Calculations on a (11-20) slab of barium palladium germanide (BaPd2Ge) [P63/mmc, #194] (10.9 Å thick film) with DFT (r2SCAN) yield an E_vac − EF of 3.15 eV.
Calculations on the (110) surface of Ni5As2 [Ibam] (10.3 Å film) with BEEF-vdW yield an E_vac − EF of 4.79 eV.
With hybrid DFT (HSE06), we obtain for a slab model of the (110) surface of Nb-Pt-Pd compound NbPt4Pd2 (thickness t ≈ 11 Å (ordered-cell indices), Au substitution at the outermost Pd sites) an E_vac − EF of 5.16 eV.
Calculations on a (100) film of MoB (about 8 Å thick, with Ta for the outermost Mo) with hybrid DFT (HSE06) yield an E_vac − EF of 4.69 eV.
With HSE12s, we obtain for Y3Sb2S(11-20) surface [P-3m1, #164] (12.5 Å thick film) an E_vac − EF of 3.51 eV.
Calculations on a slab model of the (100) surface of Nb-Pt compound NbPt3 (thickness ~9 Å, Pd replacing the outermost Pt atoms) with DFT (PBEsol) yield an E_vac − EF of 4.85 eV.
Calculations on a 2D sheet of hafnium titanium vanadium selenide (HfTiVSe6) [Cm, #8] (layer number N = 1) with HISS (remark: doubtful: this k-mesh is coarse for a metal) yield an E_vac − EF of 6.49 eV.
Calculations on a (001) slab of scandium iron phosphide (ScFe4P2) [P42/mnm, #136] (8.8 Å thick film) with DFT (PBEsol) yield an E_vac − EF of 4.40 eV.
With DFT (r2SCAN), we obtain for a (001) slab of Nb-V-Ga compound NbV2Ga2 [C2/m, #12] (14.5 Å thick film) (remark: doubtful: the cells may be in different spin or electronic states, so their differences needn't come from the stated change) an E_vac − EF of 3.47 eV.
With DFT (PBEsol), we obtain for a slab model of the (100) surface of Pd-Au compound PdAu (film thickness ca. 9 Å, {0001} surface in the underlying hexagonal setting, Ag substitution at the outermost Au positions) an E_vac − EF of 5.04 eV.
With DFT (PBEsol), we obtain for a (010) slab of yttrium hafnium nitride (Y5HfN6) [C2/m, #12] (5.1 Å thick film) an E_vac − EF of 2.41 eV.
With hybrid DFT (HSE06), we obtain for the (010) surface of PtAuAg2 [C2/m] (7.1 Å film) an E_vac − EF of 4.50 eV.